Within PBEsol on r2SCAN+rVV10 geometries, an M-phase (P21/c) HfO2 (011) film with 8 layers of metal ions and vacuum on both sides (3 H2O adsorbed on each surface per 37 Å² cell) (remark: not checked against measurements; sensitive to the arrangement of H) is found to have a magnitude of the vacuum-level offset between the two faces of 0.01 eV.

a freestanding (001)-oriented tetragonal Hf0.5Zr0.5O2 (P42/nmc) thin film with a thickness of 6 cation layers (indices in the a, b, c = 3.6, 3.6, 5.2 Å setting, Hf/Zr alternating plane by plane, after adsorption of 1 NH3 per side per 26 Å² cell) was studied in PBEsol on r2SCAN+rVV10 geometries (remark: not checked against measurements; the film left that phase as it relaxed, and what it became depends on the search; sensitive to the arrangement of H), where its magnitude of the vacuum-level offset between the two faces equals 0.00 eV.

an M-phase (P21/c) ZrO2 (110) film with 8 layers of metal ions and vacuum on both sides (3 NH3 adsorbed on each surface per 39 Å² cell) was studied in r2SCAN+rVV10 (remark: not checked against measurements; some molecules are loosely bound and turn easily; sensitive to the arrangement of H), where its magnitude of the vacuum-level offset between the two faces equals 0.00 eV and its ionisation energy change ΔIE from the bare film (bulk band-edge reference, two-face average) equals -0.53 eV.